## ML GeS on a Cu (100) electrode
r²SCAN+rVV10 with HSE06 band edges results
remark: this method failed a lab check: a barrier's change between two contacts, against spectra
Schottky barrier height for electrons: 0.879 eV
Schottky barrier height for holes: 1.521 eV

## crystalline HfC electrode on Al2O3
DFT-r2SCAN results
remark: a learned potential made the glass; this method failed its lab check
eWF: 4.339 eV

## C49-TiSi2 on Si(001), with segregated In
DFT-r2SCAN results
interface energy per unit area: 1.67 J m⁻²

## ML SnSe on a TiN (100) electrode
r²SCAN+rVV10 with HSE06 band edges results
remark: the sheet didn't stay whole; this method failed a lab check: a barrier's change between two contacts, against spectra
Schottky barrier height for electrons: 0.039 eV
Schottky barrier height for holes: 1.506 eV

## Ru (0001) on top of monazite-structured LaPO4 (001)
r²SCAN+rVV10 results
remark: this method failed a lab check: a work of adhesion's change between two substrates
W_sep: 1.05 J m⁻²
work of adhesion (capped at twice the metal surface energy): 1.05 J m⁻²
wetting angle: 132 degrees

## cubic ThGe (100) deposited on cubic HfPdSn (110)
r²SCAN+rVV10 results
remark: this method failed a lab check: work of separation
W_sep: 2.46 J m⁻²

## In0.9375Ga0.0625P/In0.9375Al0.0625As0.5P0.5 on InP(001)
HSE06 with spin–orbit coupling results
electron barrier from In0.9375Ga0.0625P into In0.9375Al0.0625As0.5P0.5: -0.148 eV
hole barrier from In0.9375Ga0.0625P into In0.9375Al0.0625As0.5P0.5: -0.246 eV
theoretical energy gap of In0.9375Ga0.0625P: 1.365 eV
theoretical energy gap of In0.9375Al0.0625As0.5P0.5: 0.972 eV

## cubic BAs (111)B/InSe (0001) (P-6m2) heterojunction
r²SCAN+rVV10 with HSE06 band edges results
hole barrier from BAs into InSe: 0.45 eV
electron barrier from InSe into BAs: 1.10 eV

## P42/mnm GeO2(100) on C2/m Al2O3(100)
r²SCAN+rVV10 with HSE06 band edges results
hole barrier from GeO2 into Al2O3: -0.85 eV
electron barrier from Al2O3 into GeO2: -3.74 eV

## Ir (001) on top of fluorite-structured CeO2 (110)
r²SCAN+rVV10 results
interface spacing: 1.58 Å

## Ga in place of Ge at the interface of GeO2 on Ge(001), 1.55×10¹⁴ per cm²
DFT-HSE06 results
remark: an idealized interface; this method failed its lab check
dopant segregation energy (interface minus Ge bulk): -0.22 eV

## Al0.9Ho0.1O1.5–Si interface
dielectric-dependent PBE0 results
remark: a learned potential made the glass; this method failed its lab check; 4f levels left out
theoretical E_g (insulator): 7.108 eV